DFT results

Task: estimate the HISS result for the (110) surface of Ti2V2GaS8 (space group Imm2) (9.7 Å film).
Answer: ionisation energy 6.3 eV

Task: estimate the DFT (PBEsol) result for a (10-11) slab of silicon(IV) oxide (SiO2) (roughly 14 Å in thickness, outermost O sites occupied by S).
Answer: ionisation energy 6.5 eV

Q: What does EAM (force field) give for orthorhombic Ta4Au (space group Fmmm) (remark: doubtful: it relaxed to a cell whose proportions differ from the given one's by over 8%)?
A: The volume is 18 Å³/atom.

Q: What does r2SCAN+SOC give for a neutral Bi-on-Au antisite in AuSnBi (space group F-43m) (24-atom cell, from the pure elements) (remark: doubtful)?
A: The E_f is 1.2 eV.

Task: estimate the MACE-MPA-0 (machine-learned potential) result for the (100) surface of TiRh2Si (space group I4/mmm) (5.9 Å film).
Answer: surface energy σ 2.1 J/m²

Task: estimate the r2SCAN+rVV10 result for a 2D slab of CdI2-type silicon(IV) sulfide (space group P-3m1) (thickness 1 layer).
Answer: reciprocal of the direction-averaged inverse hole effective mass 0.329 m_0

Q: What does r2SCAN meta-GGA give for the (11-20) surface of Na2CdSTe (space group P3m1) (6.8 Å film)?
A: The E_vac − E_CBM is 2.9 eV.

Task: estimate the r2SCAN+SOC result for tungsten-site niobium (Nb_W) (next to 8 V) in trigonal V5W4 (space group P-3m1) (substituted fraction x = 1/16).
Answer: density of states within about 0.4 eV of the Fermi energy 1.007 states/eV per atom

Q: What does DFT (PBEsol) give for LaYAgCu (space group P4mm) (remark: without LO-TO splitting)?
A: The maximum zone-center phonon frequency (no LO-TO splitting) is 144 cm⁻¹.

Q: What does DFT (PBEsol) give for molybdenum-site manganese (Mn_Mo) in cubic TaMoFe4 (space group F-43m) (substituted fraction x = 1/4)?
A: The ΔE_sub is 0.3 eV.

Q: What does r2SCAN+rVV10 give for nickel-site silver (Ag_Ni) (next to 4 Ni and 8 Pt) in monoclinic NiPt (space group C2/m) (substituted fraction x = 1/16) (remark: doubtful: it includes the strain energy of another functional's geometry)?
A: The ΔE_sub is 0.6 eV.

Q: What does DFT-LDA give for B substituting for Si (site 3 of 4) in SnSi7Ge8 (space group P-4m2) (1 in 14) (remark: doubtful: it includes the strain energy of another functional's geometry)?
A: The ΔE_sub is 0.9 eV.

Task: estimate the DFT (PBEsol) result for a neutral sodium vacancy defect (Vac_Na) in trigonal NaCrSe2 (space group P-3m1) (supercell of 36 atoms).
Answer: M_tot per cell 26 μB and largest on-site spin moment 2.914 μB

Q: What does r2SCAN+D3(BJ) give for tetragonal Cu2AlBSe4 (space group I-4)?
A: The reciprocal of the direction-averaged inverse hole effective mass is 0.530 m_0.

Q: What does PET-OMat-S (machine-learned potential) give for orthorhombic LaLuCr2CSi2 (space group Cmcm)?
A: The volume is 18 Å³/atom.

Q: What does HSE06 hybrid DFT give for molybdenum-site vanadium in hexagonal MoNi5 (space group P-62m) (substituted fraction x = 1/6)?
A: The ΔE_sub is -0.6 eV.